DFT results

Experiment gives NbS2 (phase not stated) a bulk modulus of 57 GPa. At the HSE06+D3(BJ) level, 2H-NbS2 [P63/mmc] shows a bulk modulus of 66 GPa.
At the MACE-MPA-0 (machine-learned potential) level, Mn2BiSb3 [Fmm2] shows a bulk modulus of 48 GPa.
At the PBEsol level, tetragonal magnesium scandium selenide [I-4] shows a bulk modulus of 22 GPa.
According to PBEsol, hexagonal NiPdFe [P-6m2] has a bulk modulus of 202 GPa.
At the PET-MAD-S 1.6 (machine-learned potential) level, rhombohedral Sn₈AuPt₃ [R-3] shows a bulk modulus of 89 GPa.
According to PET-OMat-S (machine-learned potential), orthorhombic Bi₄TiZrRb₄ [I222] has a bulk modulus of 13 GPa.
At the PET-MAD-S 1.6 (machine-learned potential) level, orthorhombic ScAg₂AsSe₄ [Imma] shows a bulk modulus of 70 GPa.
According to PET-MAD-S 1.6 (machine-learned potential), monoclinic Pb₂LiKS₃ [Cm] has a bulk modulus of 9 GPa.
At the SevenNet-l3i5 (machine-learned potential) level, tetragonal Ga₂Sc₃N₅ [I-4m2] (in the unit cell of In₃Ga₂N₅) shows a bulk modulus of 128 GPa.
At the PBEsol level, tetragonal ZnMnSrAs [P4/nmm] shows a bulk modulus of 57 GPa.
At the PET-OMat-S (machine-learned potential) level, rhombohedral Sc₄AlN₅ [R-3m] shows a bulk modulus of 199 GPa.
According to PET-OMat-S (machine-learned potential), orthorhombic Cu₃Co [Cmmm] has a bulk modulus of 154 GPa.
At the r2SCAN level, trigonal AgRu₄Ir [P3m1] (in the unit cell of IrCo₄Ag) shows a bulk modulus of 488 GPa.
At the MACE-MPA-0 (machine-learned potential) level, W3Ir [Pm-3n] shows a bulk modulus of 402 GPa.
According to rev-vdW-DF2, rhombohedral LaH₂Cl [R-3m] has a bulk modulus of 34 GPa.
According to PET-OMAD-S (machine-learned potential), LuYIn6 [P4/mmm] has a bulk modulus of 61 GPa.
According to HSE06, CsCl-type LaMg has a bulk modulus of 34 GPa.
At the PBEsol level, hexagonal Sc₄GaC₂Pb [P-6m2] shows a bulk modulus of 95 GPa.
According to r²SCAN+D3(BJ), rhombohedral tantalum disulphide [R-3m] has a bulk modulus of 50 GPa.
According to PET-OMAD-S (machine-learned potential), tetragonal PbAlTa₄ [I422] has a bulk modulus of 166 GPa.
According to PBEsol, cubic CrUBa₂O₆ [Fm-3m] has a bulk modulus of 155 GPa.
According to MACE-MPA-0 (machine-learned potential), tetragonal Ni₉Co₂Fe [P4/mmm] (at a pressure of 4 GPa) has a bulk modulus of 240 GPa.
At the MACE-MPA-0 (machine-learned potential) level, trigonal Cu₂Pt₂Co [P-3m1] shows a bulk modulus of 195 GPa.
At the SevenNet-0+D3(BJ) (machine-learned potential) level, orthorhombic Hf₄O₄TeS₃ [Amm2] shows a bulk modulus of 63 GPa.